alpha-gallium arsenate [P3121] was studied in Boltzmann equation in r2SCAN, where its off-diagonal share of the lattice thermal conductivity at room temperature from r2SCAN Boltzmann transport equals 8.29 %, its anisotropy factor κ_lat(max)/κ_lat(min) at room temperature from the BTE with the r2SCAN meta-GGA equals 1.75, its lattice thermal conductivity along the least conductive direction at room temperature (r2SCAN) equals 3.30 W m-1 K-1, its r2SCAN BTE mode-averaged phonon linewidth normalized by frequency at room temperature equals 2.18 % and its BTE-calculated mean phonon thermal conductivity κ_ph at room temperature using the r²SCAN functional equals 4.13 W m-1 K-1. Within r²SCAN, the (10-11) surface of Fe3Ge2 [P-6m2] is found to have a surface energy of 1.15 J/m^2. Within r²SCAN, MgLi2O2 [P-3m1] is found to have a magnetization M of 0.00 Bohr magnetons per atom. In3AgMg6 [P21/m] was studied in r2SCAN+rVV10, where its average volume per atom equals 21.4 Å³/atom. Within DD-r2SCANH with spin-orbit coupling, CuMg2InS4 [I-42m] is found to have an offset of the lowest direct gap above the band gap computed with DD-r²SCANH of 0.00 eV. CuAsTe (312) [Pnma] was studied in r2SCAN+rVV10, where its work function φ equals 5.14 eV. Within HSE06, scheelite strontium tungstate is found to have a maximum directional lattice thermal conductivity κ_lat at room temperature (BTE with HSE06 force constants) of 2.60 W m-1 K-1. Within r²SCAN, Cu2PtSc [I4/mmm] is found to have a formation energy per atom of -0.62 eV/atom.